Calculated properties

crystal, space group, case, functional, remark, result
In3GaAlSb5, Imm2, "(1 0 0) facet, film thickness 4.5 Å", HISS, -, electron affinity 3.72 eV
Y5Co2Pt, Fmmm, "neutral Pt vacancy, 32-atom cell, from the pure elements", r2SCAN, -, formation energy 4.01 eV
Ga2Al2NP3, Cm, -, PBEsol, -, bulk modulus 101 GPa
ZrTe2, R-3m, -, HSE06+D3(BJ), -, calculated band gap 0.00 eV
Sr2PbO4-type Cd2SnO4, -, "platinum-for-tin substitution, substituted fraction x = 1/4", DD-r²SCANH, -, calculated widest gap near the Fermi level 2.471 eV; calculated gap between filled and empty levels 2.471 eV
zircon-type ZrSiO4, -, "carbon-for-oxygen substitution, substituted fraction x = 1/24", r2SCAN, -, substitution energy 8.76 eV
Zr6TiC7, R-3m, "neutral zirconium-site vacancy (site 1 of 3), 42-site supercell", r2SCAN, -, mean outward shift of the defect site's first shell of neighbours 0.146 Å; largest shift of a host atom 0.161 Å
Ta5RhPt4, P4/mmm, "neutral platinum-site vacancy (site 2 of 2), 40-atom supercell, referenced to the pure elements", PBEsol, -, formation energy 3.78 eV
Pb2Sn2SeTe2S, Pm, -, sX-LDA, -, onset of strong absorption (10 per μm) 0.939 eV; reflectance at 589 nm 65.86 %; refractive index at 589 nm 5.118; extinction coefficient at 589 nm 4.748; refractive index at 193 nm 1.242; extinction coefficient at 193 nm 1.808
Ca2MgPd3Sb4, P-4m2, -, r2SCAN, -, lattice constant a 4.412 Å; lattice constant c 11.90 Å
MgTiPdIn, P4mm, -, BEEF-vdW, -, density of states within about 0.4 eV of the Fermi level 0.839 states/eV per atom
Ca2RhPdSn4, Amm2, "neutral Sn-on-Pd antisite, 32-atom cell", r2SCAN, -, mean outward shift of the defect site's first shell of neighbours 0.161 Å; largest shift of a host atom 0.246 Å
Zn2Al7, P-31m, "(10-10) surface, 16.9 Å film", HISS, doubtful: it includes the strain energy of another functional's geometry, surface energy 0.98 J/m²
Ru3Pt2Ag, Cm, "(010) surface, 4.1 Å film", HSE06, -, work function 4.62 eV
RbNaHg2Br6, R-3, -, r2SCAN, -, calculated band gap 2.65 eV
SrCu7O12, Im-3, "zinc-for-copper substitution (4-fold site), substituted fraction x = 1/14", r²SCAN+rVV10, -, density of states within about 0.4 eV of the Fermi level 0.419 states/eV per atom